At the r2SCAN+U level, MnW(PO4)2 (P21/m) shows a Mn-site μ_spin magnitude (incl. SOC) of 4.14 μB and a W-site μ_spin magnitude (incl. SOC) of 0.94 μB.
At the r²SCAN level, orthorhombic MnCoSn (Pmmn, #59) shows a Mn-site μ_spin magnitude (incl. SOC) of 3.68 μB and a Co-site μ_spin magnitude (incl. SOC) of 1.39 μB.
According to r2SCAN+rVV10, rhombohedral Cs4EuSn3Se9 (R3, #146) has a Eu-site μ_spin magnitude (incl. SOC) of 6.75 μB and a spin contribution to the total magnetic moment with SOC of 6.94 μB per formula unit.
According to r2SCAN+rVV10, monoclinic Cs2TlBaBr6 (P21/c, #14) has a Tl-site μ_spin magnitude (incl. SOC) of 0.25 μB.
According to r2SCAN+rVV10, Rb3AcPu2S6 (C2/m) has a Pu-site μ_spin magnitude (incl. SOC) of 4.59 μB and a spin contribution to the total magnetic moment with SOC of 9.71 μB per formula unit.
At the r²SCAN level, monoclinic RbOsNbO6 (Cm, #8) shows an Os-site μ_spin magnitude (incl. SOC) of 0.56 μB and a spin contribution to the total magnetic moment with SOC of 0.12 μB per formula unit.
According to r2SCAN+U, PbFe(BO3)2 (R-3) has a Fe-site μ_spin magnitude (incl. SOC) of 4.02 μB and a spin contribution to the total magnetic moment with SOC of 4.02 μB per formula unit.
At the r²SCAN level, V4CoAuC2 (P-6m2) shows a Co-site μ_spin magnitude (incl. SOC) of 1.74 μB.
At the r2SCAN+U level, Na3Fe2SbO6 (C2/m) shows a Fe-site μ_spin magnitude (incl. SOC) of 3.49 μB.
At the r2SCAN+rVV10 level, Ti3VTe6 (R-3) shows a V-site μ_spin magnitude (incl. SOC) of 2.34 μB and a spin contribution to the total magnetic moment with SOC of 4.80 μB per formula unit.
At the r2SCAN+U level, triclinic CaPuO2(SeO3)2 (P-1, #2) shows a Pu-site μ_spin magnitude (incl. SOC) of 1.53 μB and a spin contribution to the total magnetic moment with SOC of 1.87 μB per formula unit.
According to r2SCAN+rVV10, C3H7O8Yb (P-1) has an Yb-site μ_spin magnitude (incl. SOC) of 0.87 μB and a spin contribution to the total magnetic moment with SOC of 0.92 μB per formula unit.
According to r2SCAN+rVV10, Tl3Sc2PuSe6 (C2/m) has a Pu-site μ_spin magnitude (incl. SOC) of 4.60 μB.
At the r2SCAN+U level, monoclinic Sr2LuWO6 (C2/m, #12) shows a W-site μ_spin magnitude (incl. SOC) of 0.41 μB.
At the r²SCAN level, rhombohedral Na4Sc3NpSe8 (R-3m, #166) shows a Np-site μ_spin magnitude (incl. SOC) of 3.51 μB.
According to r2SCAN+rVV10, orthorhombic TlCoUSe3 (Cmcm, #63) has a Co-site μ_spin magnitude (incl. SOC) of 1.87 μB and a U-site μ_spin magnitude (incl. SOC) of 1.87 μB.
According to r²SCAN, La3Fe2Sn4 (C2/m) has a Fe-site μ_spin magnitude (incl. SOC) of 2.85 μB.
According to r²SCAN, orthorhombic Fe14IrGa (Cmmm, #65) has an Ir-site μ_spin magnitude (incl. SOC) of 0.76 μB and a spin contribution to the total magnetic moment with SOC of 38.33 μB per formula unit.
At the r2SCAN+rVV10 level, Cs3SbCl7 (P4/mbm) shows a Sb-site μ_spin magnitude (incl. SOC) of 0.18 μB.
At the r2SCAN+U level, triclinic KInPuCl5 (P-1, #2) shows a Pu-site μ_spin magnitude (incl. SOC) of 4.55 μB and a spin contribution to the total magnetic moment with SOC of 4.86 μB per formula unit.
According to r2SCAN+rVV10, hexagonal CsTiAt3 (P63/mmc, #194) has a Ti-site μ_spin magnitude (incl. SOC) of 1.61 μB.
According to r²SCAN, monoclinic Ni2Pt8Ge (C2/m, #12) has a Ni-site μ_spin magnitude (incl. SOC) of 1.05 μB and a spin contribution to the total magnetic moment with SOC of 3.31 μB per formula unit.
According to r2SCAN+rVV10, cubic Rb2UNpSe6 (Fm-3m, #225) has a U-site μ_spin magnitude (incl. SOC) of 0.27 μB, a Np-site μ_spin magnitude (incl. SOC) of 2.78 μB and a spin contribution to the total magnetic moment with SOC of 2.82 μB per formula unit.
According to r²SCAN, orthorhombic Y3Ni2Sn2 (Immm, #71) has a Ni-site μ_spin magnitude (incl. SOC) of 0.45 μB.
At the r2SCAN+rVV10 level, monoclinic TlCuScCl6 (C2, #5) shows a Cu-site μ_spin magnitude (incl. SOC) of 0.57 μB.
At the r²SCAN level, tetragonal ZrTi2Ta (P4/mmm, #123) shows a Ti-site μ_spin magnitude (incl. SOC) of 1.13 μB.
At the r²SCAN level, FeIr (Pm-3m) shows a Fe-site μ_spin magnitude (incl. SOC) of 3.33 μB.
At the r2SCAN+U+rVV10 level, triclinic TlMoBr6 (P-1, #2) shows a Mo-site μ_spin magnitude (incl. SOC) of 2.21 μB.
At the r²SCAN level, Sc6HfZr2 (C2/m) shows a Sc-site μ_spin magnitude (incl. SOC) of 0.28 μB and a spin contribution to the total magnetic moment with SOC of 2.87 μB per formula unit.
At the r2SCAN+rVV10 level, triclinic RbCmCl4 (P-1, #2) shows an absolute local spin moment on curium including SOC of 6.51 μB.
According to r²SCAN, tetragonal Pt2CrAl (P4/mmm, #123) has a Cr-site μ_spin magnitude (incl. SOC) of 3.41 μB.
At the r²SCAN level, Co8Sn (I4/mmm) shows a Co-site μ_spin magnitude (incl. SOC) of 1.90 μB and a spin contribution to the total magnetic moment with SOC of 14.27 μB per formula unit.